Calculated properties

Crystal; Symmetry; Theory; Remark; Result
RbGaH3; P-62m; HSE06; -; theoretical least direct gap 4.27 eV
LiGeSi3As4; P2/m; HSE06; -; theoretical least direct gap 1.69 eV
CsRbSi4O9; P63; HSE06; -; theoretical least direct gap 7.09 eV
K3LiMg4Te4Cl4; P-43m; HSE06; -; "theoretical least direct gap 3.96 eV; theoretical band gap with spin-orbit coupling 3.73 eV"
PbZn8Ge3O16; P2; HSE06; -; "theoretical least direct gap 2.97 eV; theoretical band gap with spin-orbit coupling 2.96 eV"
Ag2HgSiSe4; Pmn21; HSE06; -; "theoretical least direct gap 1.03 eV; theoretical band gap with spin-orbit coupling 1.02 eV"
Y4O4NF; P-3m1; r2SCAN+rVV10; -; theoretical least direct gap 3.40 eV
KCa11Sb6; I4/mmm; HSE06; -; theoretical least direct gap 0.47 eV
KScTe2; R-3m; HSE06; -; "theoretical least direct gap 2.24 eV; theoretical band gap with spin-orbit coupling 1.24 eV"
CdGa4S7; C2; HSE06; -; theoretical least direct gap 3.12 eV
ScGa3O6; R-3; HSE06; -; theoretical least direct gap 5.33 eV
ScZrIrPtSb2; R3m; HSE06; -; "theoretical least direct gap 1.92 eV; density 10.10 g/cm³"
Tb2Ge2O7; P1; HSE06; 4f levels left out; "theoretical least direct gap 5.70 eV; theoretical band gap with spin-orbit coupling 5.61 eV"
α-Na2S2; P-62m; r2SCAN+rVV10; -; theoretical least direct gap 2.04 eV
Mg2BeTe3; Cmc21; HSE06; -; theoretical least direct gap 3.55 eV
RbCuZnTe2; I-4m2; r2SCAN; -; theoretical least direct gap 1.21 eV